| Formula | Space group | Case | Method | Remark | Result | experimental value |
|---|---|---|---|---|---|---|
| SnWS2Se2 | P2/m | at 4 GPa | LDA (VWN) | - | mean density of states in a window of roughly ±0.2 eV centred on E_F 0.428 states/eV per atom | - |
| fluorite-type CoSi2 | Fm-3m | biaxial ε_∥ = -3%, (001) plane | PBEsol | - | mean density of states in a window of roughly ±0.2 eV centred on E_F 0.344 states/eV per atom; mean Fermi speed 7.241 10⁵ m/s; strain energy per atom 16.43 meV/atom; ⟨σ_∥⟩ (tension positive) -6.716 GPa | - |
| ZnTlGe | P63mc | constrained to the LiTlGe lattice | PW91 | - | mean density of states in a window of roughly ±0.2 eV centred on E_F 0.442 states/eV per atom | - |
| Ga4NP2As | R3m | - | r2SCAN | - | mean density of states in a window of roughly ±0.2 eV centred on E_F 0.052 states/eV per atom | - |
| Li2PdIn | F-43m | +2.25% strain applied along the [111] axis | PBEsol | - | mean density of states in a window of roughly ±0.2 eV centred on E_F 0.371 states/eV per atom; mean Fermi speed 8.828 10⁵ m/s; strain energy per atom 2.162 meV/atom; uniaxial normal stress (compression negative) 2.195 GPa | - |
| 1T-TaSe2 | - | - | LDA | - | mean density of states in a window of roughly ±0.2 eV centred on E_F 0.469 states/eV per atom; mean Fermi speed 5.983 10⁵ m/s | - |
| Ta | Im-3m | - | PBE | - | mean density of states in a window of roughly ±0.2 eV centred on E_F 1.304 states/eV per atom; mean Fermi speed 6.117 10⁵ m/s; G_Hill 69.60 GPa; Hill Young's modulus E_H 187.4 GPa; c11 279.7 GPa; c12 165.0 GPa | shear modulus = 70.5 GPa (polycrystal, 293 K, technically pure, vacuum-arc melted), Young's modulus = 190 GPa (bcc, 293 K), C11 = 260.2 GPa (bcc, 298 K), C12 = 158 GPa (bcc, single crystal) |
| TaCrAlC | P-3m1 | P = 20 GPa | AM05 | - | mean density of states in a window of roughly ±0.2 eV centred on E_F 0.374 states/eV per atom | - |
| C11b MoSi2 | - | (110) plane strained biaxially by +2%, remaining dimensions unchanged | AM05 | - | mean density of states in a window of roughly ±0.2 eV centred on E_F 0.098 states/eV per atom | - |
| TiWN2 | R-3m | on the lattice of TiNbN2 | PBEsol | - | mean density of states in a window of roughly ±0.2 eV centred on E_F 0.542 states/eV per atom; mean Fermi speed 6.111 10⁵ m/s | - |
| La2Ni2Ga3Al | Amm2 | (010) plane strained biaxially by +3%, remaining dimensions unchanged | PBEsol | - | mean density of states in a window of roughly ±0.2 eV centred on E_F 0.737 states/eV per atom; strain energy per atom 21.69 meV/atom; ⟨σ_∥⟩ (tension positive) 5.769 GPa | - |
| TiReSe4 | P-6m2 | - | PBE | - | mean density of states in a window of roughly ±0.2 eV centred on E_F 0.639 states/eV per atom; spin polarization around the Fermi energy 35.61 %; largest local spin magnetic moment μ_spin 0.358 μB | - |
| La2RuAlO6 | P4/mmm | - | PBE | - | mean density of states in a window of roughly ±0.2 eV centred on E_F 0.281 states/eV per atom; spin polarization around the Fermi energy -32.65 %; largest local spin magnetic moment μ_spin 0.607 μB | - |
| TaCrCN | R3m | - | PBE | doubtful | mean density of states in a window of roughly ±0.2 eV centred on E_F 0.194 states/eV per atom; spin polarization around the Fermi energy -87.43 % | - |
| LaIn2Sn | P4/mmm | biaxial ε_∥ = +1%, (110) plane | PBEsol | doubtful: the k-mesh, or the interpolation on it, may be too coarse | mean density of states in a window of roughly ±0.2 eV centred on E_F 0.629 states/eV per atom; mean Fermi speed 4.824 10⁵ m/s | - |
| cubic ReO3 | - | biaxial ε_∥ = +1%, (110) plane | WC | doubtful | mean density of states in a window of roughly ±0.2 eV centred on E_F 0.221 states/eV per atom | - |
| ZrHfSe2Te2 | - | ultrathin sheet, constrained to the ZrTiSe2Te2 lattice | PBEsol | doubtful | mean density of states in a window of roughly ±0.2 eV centred on E_F 0.238 states/eV per atom | - |
| ZrSnSe4 | P2/m | on the lattice of TiSnSe4 | rev-vdW-DF2 | - | mean density of states in a window of roughly ±0.2 eV centred on E_F 0.262 states/eV per atom | - |
| WGeSi | I4mm | biaxial ε_∥ = +1.5%, (001) plane | PBE | - | mean density of states in a window of roughly ±0.2 eV centred on E_F 0.161 states/eV per atom; mean Fermi speed 4.623 10⁵ m/s; strain energy per atom 8.720 meV/atom; ⟨σ_∥⟩ (tension positive) 6.187 GPa | - |
| Sn4C3Ge | P3m1 | - | LDA | - | mean density of states in a window of roughly ±0.2 eV centred on E_F 0.223 states/eV per atom | - |
| Mn3Zn2Al | P4/mmm | - | revPBE | - | mean density of states in a window of roughly ±0.2 eV centred on E_F 0.708 states/eV per atom; spin polarization around the Fermi energy -48.31 %; largest local spin magnetic moment μ_spin 3.059 μB | - |
| ZrTi3Si4 | Pmmm | - | PBEsol | - | mean density of states in a window of roughly ±0.2 eV centred on E_F 0.580 states/eV per atom | - |
| B27 TiSi | - | +3% strain applied along the [010] axis | PBE | - | mean density of states in a window of roughly ±0.2 eV centred on E_F 0.309 states/eV per atom; strain energy per atom 8.418 meV/atom; uniaxial normal stress (compression negative) 6.016 GPa | - |
| Hf3TiN4 | C2/m | biaxial ε_∥ = +1.5%, (010) plane | r2SCAN | - | mean density of states in a window of roughly ±0.2 eV centred on E_F 0.372 states/eV per atom | - |